Simulation summary

1. Cu2O(100) with bridging OH at an areal density of 5.6/nm², standing in for copper's native oxide, reaction O-H* + WF6 → O-WF5* + HF, 1.43 nm² of surface per supercell: optB88-vdW//r2SCAN+rVV10 (remark: not checked against measurements) ΔEr for forming the adsorbed products from the non-interacting reactants -1.37 eV, overall energy change of reaction from isolated reactants to isolated products -0.80 eV, product desorption energy 0.56 eV
2. porous organosilicate glass (SiCOH) with two methyl groups to three Si (modelled as Si27C18O45H54), reaction Si-CH3 + H2O → Si-OH + CH4 of one molecule with one Si-CH3 bond, at one 1.84 Å bond picked as typical, with the attacked Si bonded to 3 O and 1 C, and the leaving C to 3 H and 1 Si at angles of 111°, 111° and 112° to the bond: r2SCAN+rVV10 (remark: not checked against measurements; the glass is a bond-switching model) ΔE(free molecule + empty glass → pre-reaction complex) -0.26 eV
3. isolated neutral B–C atom pair, most stable electronic state found, plus sign indicates excess positive charge on the C side: scalar-relativistic r2SCAN dipole moment μ at an interatomic distance of 1.2 Å -0.13 D
4. otherwise H-covered 4H-SiC(11-20), band of the bend of SiH bonded to three C (the highest in wavenumber of 3 such; one mode per cell) at the reacting site after the step SiH4(g) → SiH3* + H* (at two bonded surface atoms (bare Si and bare C)), 1.1 nm² cell: r2SCAN+rVV10 (remark: not checked against measurements; the product may have lower forms) infrared intensity I⊥ (per cell, field perpendicular to the surface plane) 69 km/mol
5. diamond cubic Si, carbon–zinc complex (C_{Si}–Zn_{Si}), charge -1, spin 1/2, about Cs symmetry, nucleus: Si with 4 Si at 2.36 to 2.37 Å, 3.88 Å from the atom with the most spin, mean of 2 alike: HSE06 (remark: the isotropic part lacks core polarization) ²⁹Si Fermi contact term -7.84 MHz, anisotropic ²⁹Si hyperfine constant b (A∥ = a + 2b) -2.37 MHz
6. interstitial O in amorphous InGaZnO4 (cooled at 270 K/ps), at a site where it rests at charge 0 as a peroxide ion, with O bonded to Ga at 1.95 Å, Zn at 2.02 Å, and O bonded to Zn at 1.95 Å, In at 2.15 Å, Fermi level at the conduction band minimum, against ½O2: HISS (remark: a learned potential made the glass; not checked against measurements, and a related check on crystals missed; a single hole may be bound too weakly; one site in one model) energy of formation for charge state -1 -0.50 eV
7. hydroxylated (0001) surface of α-Al2O3 with a bridging OH density of 15.3 nm⁻², Cl atom (bonded to Al; accepting 2 H bonds from O; one of 2 alike) of intact adsorbed AlMeCl2, surface concentration Γ = 0.73 nm⁻²: r2SCAN+rVV10 bonded Cl–Al distance 2.17 angstrom, shortest HB length rHB (H to acceptor, accepted from O–H) 2.39 angstrom, z coordinate relative to the highest non-hydrogen atom of the slab without adsorbate 2.8 angstrom
8. (0001) surface of wurtzite CoO bearing 5.7 bridging OH groups per square nanometre, representing cobalt native oxide, reaction [C2H3O2]* + Ru(EtCp)2 → EtCp* + [C2H3O2]Ru(EtCp)* (Ru(EtCp)2 = bis(ethylcyclopentadienyl)ruthenium) at a full inhibitor layer of acetic acid (bound by AcOH + OH* → C2H3O2* + H2O; 5.7 per nm²), less one molecule per cell,, 1.40 nm² periodic slab, gas held at 10 Pa: transition-state theory on HSE06-D3(BJ)//r2SCAN+rVV10 (remark: not checked against measurements; from a constrained structure, not a true saddle; the final products' energy is unknown; with estimated vibrations) common logarithm of the net per-site reaction rate in s⁻¹ at 150 °C, competition from other reactions ignored -52.2, common logarithm of the net per-site reaction rate in s⁻¹ at 250 °C, competition from other reactions ignored -42.5, common logarithm of the net per-site reaction rate in s⁻¹ at 350 °C, competition from other reactions ignored -36.0
9. gas-phase reaction ZnCl(OMe) → ZnHCl + HCHO: PBE0-D3(BJ) (remark: not checked against measurements) ΔH‡ (298 K), one step 152.9 kJ mol⁻¹, Δ‡S (one step, 298 K, 1 bar) -9 J/(mol K)
10. freestanding ZrO2 membrane with (010) faces and 6 cation layers, derived from the polar oIII polymorph (Pca2_1), polarization axis c, lattice free to relax in plane, areas based on the as-cleaved geometry, adsorbate-free: HSE06 on r2SCAN+rVV10 geometries (remark: not checked against measurements; the k-mesh can miss a band edge) average bulk-based EA of the two surfaces 3.02 eV
11. reaction Si(SiH3)2(OH)-SiH3 + H2O (Si-Si cleavage, aqueous, Si cluster model), 3 additional explicit water molecules, pure water, associative mechanism: LC-ωPBE-D3(BJ)/SMD//B3LYP-D4 (remark: this method missed its lab check; the change with temperature is unreliable) log10 of the reaction rate per bond in 1/s from the Eyring equation for pure water at 80 °C -6.1, log10 of the reaction rate per bond in 1/s from the Eyring equation for pure water at 160 °C -4.1
12. bare (110) face of molybdenum, reaction MoCl5 → MoCl4* + Cl* at a full inhibitor layer of CF3COOH (bound by CF3COOH → C2OF3* + O* + ½ H2; 3.9 per nm²), 1.54 nm² of surface per supercell: r2SCAN+rVV10 (remark: not checked against measurements; a product has no bond to the surface, and might desorb; the inhibitors move aside, over an unknown barrier) ΔEr for forming the adsorbed products from the non-interacting reactants -1.77 eV
13. alpha-quartz SiO2 in P3221, Mg on Si's site next to N on O's site, charge +2, spin 1/2, about C1 symmetry, nucleus: Si with 4 O at 1.60 to 1.69 Å, 2.65 Å from the atom with the most spin: DD-PBE0 on HSE06 geometries Voronoi atomic spin population ρ 0.021 electrons
14. missing O atom with H added, near the boundary of amorphous SiO2 on amorphous InGaZnO4 (model 2), 3.2 Å into the a-InGaZnO4 from interface 1: HSE06 (remark: one site in one model; a nearby site is lower; a lower state of another sort isn't counted; a lower structure may be missing; the passivant doesn't stay bonded at the defect; includes a wider rearrangement of the stack; not checked against measurements) binding energy Eb referenced to an isolated H atom, positive for a bound state, with the defect charge unchanged at +2 2.94 eV
15. amorphous In-Zn oxide (In:Zn = 1:3), O atom (bonded to 2 In and 1 Zn; to 3 In and 1 Zn without the defect; 2.44 Å from the defect) at an O vacancy holding one H (charge +1; as H on metal; the missing O was bonded to 2 In and 1 Zn; nearest metals Zn at 1.8 Å, In at 2.1 Å, Zn at 2.7 Å, In at 2.7 Å and Zn at 2.9 Å): r2SCAN (remark: not checked against measurements; a learned potential made the glass; includes a lasting rearrangement of the glass; without the cell's charged background, about 0.2 eV higher per unit of positive charge; with the core hole its sign may differ) initial-state contribution to the O 1s binding energy shift from the average over O atoms in the defect-free film -0.64 eV, initial-state chemical shift of the O 1s XPS binding energy from the same atom's defect-free value -0.38 eV
16. the gas-phase dissociative electron attachment e⁻ + SiH2(NEt2)2 → SiH(NEt2)2 + H⁻: ωB97M-V//ωB97X-D3(BJ) (remark: not checked against measurements) thermochemical threshold Eth(0 K) 3.22 eV